[DD-PBE0 on HSE06 geometries] AlN, carbon interstitial (C_i), charge 0, spin 1, about Cs symmetry, nucleus: Al with 4 N at 1.81 to 1.87 Å, 2.81 Å from the atom with the most spin (remark: the ground state is unsure; the isotropic part lacks core polarization): isotropic ²⁷Al hyperfine coupling a = 40.6 MHz, axial ²⁷Al hyperfine coupling b (A∥ = a + 2b) = 3.92 MHz